Simulation summary

crystal & space group & system & method & remark & result \\
\hline
a-InGaZnO₄ terminated by OH at an areal density of 6.9 nm⁻² & - & band of the bend of OH bonded to Ga (one mode per cell) at the reacting site before the step O-H* + Si2Cl6 → O-Si(SiCl3)Cl2* + HCl (SiCl3 = trichlorosilyl), 1.2 nm² cell & DFT-PBEsol & such values missed their lab check in r2SCAN+rVV10; one small patch, and a learned potential made the glass & ν̃_harm 1016 cm⁻¹ \\
hydroxylated α-Al₂O₃(0001) with 15.3 bridging OH per nm² & - & reaction O-H* + Al2Me6 → O-Al2Me5* + CH4 (first ligand exchange), 1.37 nm² cell & r2SCAN+rVV10 & - & reaction-induced change in the cell's outward surface dipole, with any gaseous byproduct removed, relative to the surface before the step -0.74 e Å \\
MoP & P-6m2 & freestanding 0.84-nm-thick (10-10)-oriented thin film, 6 atomic layers, unlike faces with the top one P-terminated, with 9.7 O atoms/nm² adsorbed in an ordered layer on the top face & DFT (r2SCAN) & this method missed its lab check on elements' work functions & work function Φ averaged over both faces 5.56 eV \\
ordered Hf₀.₅Zr₀.₅O₂ & Pc & complex of a Ga-for-Hf substitution and a vacant O site (Ga_{Hf}–Va_{O}), polar orthorhombic phase, Hf and Zr in alternate (001) planes, charge -2, spin 1/2, on the O site with 2 Hf and 1 Zr at a mean 2.11 Å, about C1 symmetry, nucleus: O with 1 Hf at 2.02 Å, 1 Ga at 2.04 Å and 1 Zr at 2.15 Å, 4.19 Å from the atom with the most spin & PBEsol on HSE06 geometries & - & isotropic ¹⁷O hyperfine constant A_iso -14.7 MHz; ¹⁷O anisotropic HFCC A_aniso (A∥ = A_iso + 2A_aniso) -1.74 MHz; ¹⁷O quadrupole coupling constant -2.26 MHz; atomic spin population (Voronoi partitioning) 0.017 electrons \\
an O vacancy with added N near the interface of amorphous SiO2 on amorphous InGaZnO4 & - & 2.2 Å into the amorphous InGaZnO4 from interface 2 & HISS & one site in one model; includes a wider rearrangement of the stack; an unsure charge correction; not checked against measurements & E_bind of N (isolated-atom reference, positive = stable against loss of the atom), same charge +1 with and without the atom 3.48 eV \\
bare W(110) & - & surface W atom (bonded to 10 W, and to C of the adsorbate; level with the adsorbate-free surface's top heavy atom; one of 2 alike) beside the adsorbed product of the step CoCp2 → Co(C5H5)* + C5H5*, coverage 0.88 per nm² & r2SCAN ΔSCF on r2SCAN+rVV10 geometries & its lab check passed, but had no case like this; the product may have lower forms & BE(W 4f7/2) relative to the Fermi edge with single-line experimental calibration 31.08 eV; W 4f7/2 binding energy shift relative to the substrate peak -0.31 eV; initial-state term of ΔEB(W 4f7/2) relative to the substrate line -0.17 eV; W 4f7/2 XPS shift due to final-state effects, measured from the substrate's own peak -0.14 eV \\
Pca21 HfO₂ with N replacing 3.12% of the anions and F replacing 3.12% of the anions & - & stress-free, Hf32O60N2F2 cell, uniform polarization reversal with the polar and spacer layers swapping roles & DFT (LDA) & not checked against measurements & E_reversed − E_initial (dopants fixed in place) 54.5 meV per formula unit; spontaneous polarization Ps (half the switched charge along c) 53.4 μC/cm² \\
non-crystalline In-Ga oxide of metal composition In:Ga = 1:5 & - & Ga atom (neighbours O at 1.84, 1.85 and 1.97 Å; nearest metal In at 2.99 Å; 2.13 Å from the defect) with the most spin in its sphere at an O vacancy with one H 3.1 Å away (charge 0; as a hydroxyl; the missing O was bonded to 1 In and 2 Ga; the metals nearest to the vacant site are Ga at 1.5 Å, Ga at 1.5 Å, Ga at 3.0 Å, In at 3.0 Å and In at 3.4 Å) & LAK on r2SCAN geometries & a learned potential made the glass; this form is never the stable one in HSE06 & atomic s spin population ρs in the PAW sphere 0.198 electrons; l = 1 projected spin population in the atom's PAW augmentation sphere 0.143 electrons; on-site d spin population (PAW sphere) -0.005 electrons \\